Compound; Space group; Case; Theory; Remark; Absolute Seebeck coefficient S(T = 600 K) at doping level N = 1e+18 cm⁻³ [μV K⁻¹]; Absolute Seebeck coefficient S(T = 600 K) at doping level N = 1e+19 cm⁻³ [μV K⁻¹]; Absolute Seebeck coefficient S(T = 600 K) at doping level N = 1e+20 cm⁻³ [μV K⁻¹]; Absolute Seebeck coefficient S(T = 600 K) at doping level N = 1e+21 cm⁻³ [μV K⁻¹]
orthorhombic Hf(CN₂)₂ (hafnium carbodiimide); Pbcn; holes; r2SCAN+SOC; -; 670; 472; 278; 112
Si2TeSe3; Cm; electrons; HSE06+SOC; -; -529; -333; -154; -63
monoclinic BaY₂F₈ (BYF); C2/m; holes; HSE06+SOC; The holes are so heavy that they may hop rather than move in bands, which the calculation assumes; 819; 621; 423; 224
rhombohedral Ba₂SrP₂O₈; R3̄m; electrons; r2SCAN+SOC; -; -702; -504; -308; -130
cubic Co₂ZnSe₄; Fd3̄m; electrons; r2SCAN+SOC; The undoped crystal's own electrons and holes change the coefficient by 10 μV/K or more up to 10¹⁸ per cm³ at 300 K, up to 10¹⁹ at 600 K and up to 10²⁰ at 900 K, and the second set's often at heavier doping and lower temperature too. Those values hang on the gap, and on giving electrons and holes the same relaxation time. r2SCAN usually makes a gap too narrow. HSE06 gives these bands a gap of 0.91 eV; -175; -292; -321; -153
In2SiS3; P-1; electrons; r2SCAN+SOC; The undoped crystal's own electrons and holes change the coefficient by 10 μV/K or more up to 10¹⁸ per cm³ at 900 K, and the second set's often at heavier doping and lower temperature too. Those values hang on the gap, and on giving electrons and holes the same relaxation time. r2SCAN usually makes a gap too narrow. HSE06 gives these bands a gap of 1.02 eV; -595; -399; -208; -70
KYGeS4; P21; holes; r2SCAN+SOC; -; 663; 465; 270; 102
tetragonal CaHI (calcium hydride iodide); P4/nmm; electrons; r2SCAN+SOC; -; -570; -373; -190; -83